Calculated properties

Task: estimate the LDA result for Zr2Mo in P-3m1, trigonal.
Answer: electronic density of states near the Fermi level (within about 0.2 eV) 1.260 states/eV per atom

Q: What does MS2 give for YMgAl in Imma, orthorhombic?
A: The electronic density of states near the Fermi level (within about 0.2 eV) is 0.740 states/eV per atom.